Task: estimate the ωB97M-V/C-PCM//B3LYP-D4 result for the aqueous reaction SiF3(SiH2SiH3) + H2O → SiF3(OH) + Si2H6 (undissociated molecules at 1 mol/L in pure water, no explicit solvent) (remark: checked against only a few measurements).
Answer: free energy of reaction ΔGr (T = 25 °C) -121.8 kJ mol⁻¹

Task: estimate the r2SCAN+rVV10 result for the reaction Hf-O + H2S → Hf-SH + H-O of one molecule with one Hf-O bond in amorphous HfSiO4 (at one 2 Å bond picked for a low transition state, with the attacked Hf bonded to 6 O, and the leaving O to 1 Si and 1 Hf at an angle of 164° to the bond, with the molecule beside it, before it reacts) (remark: a learned potential made the glass; other bonds change too).
Answer: interatomic distance from the attacked Hf center to the leaving-group O 2.02 Å, distance between the attacked Hf and the S of the molecule 3.15 Å, S(molecule)–H(transferred) distance 1.35 Å and distance of the transferred hydrogen atom from the leaving oxygen atom 2.94 Å

Task: estimate the TASK on r2SCAN geometries result for Si-doped α-Ga2O3 (R-3c) with 6.25% of the Ga sites substituted (2.6×10²¹ cm⁻³) (periodic array of neutral dopants, at the undoped r2SCAN lattice, no spin-orbit coupling) (remark: not checked against measurements).
Answer: Fermi level relative to the conduction band minimum 1.695 eV

Q: What does RPBE at r2SCAN's lattice give for a lithium-for-gallium substitution (Li_{Ga}) in gallium monoarsenide (GaAs) (charge -2, Td symmetry, local vibrational mode: the only one, 3-fold degenerate)?
A: The ω_harm (64-site cell, 1 k-point) is 472 cm^-1.